Q: What does r2SCAN with HSE06 band edges give for Fe on Ca's site in CaAgSb (Pnma) (in the growth that favours it most)?
A: The formation energy in the +1 charge state with the Fermi level at the valence band maximum is 2.21 eV, the formation energy in the 0 charge state with the Fermi level at the valence band maximum is 1.49 eV, the formation energy in the -1 charge state with the Fermi level at the valence band maximum is 1.53 eV and the formation energy in the -2 charge state with the Fermi level at the valence band maximum is 2.42 eV.

Q: What does DFT-r2SCAN give for InAl11O17 (P63/mmc)?
A: The calculated smallest direct band-gap energy Eg,dir is 4.11 eV.

Task: estimate the DFT-r2SCAN result for the (111) surface of Ni3Bi2S2 (C2/m) (ending in Ni over S and, on the other side, ending in S over Ni).
Answer: surface energy averaged over both terminations 0.61 J m⁻² and directionally averaged mean tensile surface stress f 0.9 N/m

Q: What does DFT-HSE06 give for a Ba2LaTaO6(010) slab (P21/c, No. 14) (outermost layer O, subsurface O and Ba2LaTaO2, from the bulk band edges)?
A: The CBM depth below vacuum is 1.3 eV.